compound  symmetry  case  theory  remark  net spin moment [μB/atom]
Sr3CuPtO6  C2/c  -  EV93  -  0.09
BaMoSe$_3$  P6$_3$/mmc  at p = 1 GPa  GGA-PBEsol  -  0.26
Cr$_5$Co  Cmmm  -  rMS-RPBEl  doubtful  0.50
Co$_2$NiSiO$_4$  Fmm2  -  GGA-PBEsol  doubtful: it relaxed to a cell whose proportions differ from the given one's by over 8%  0.75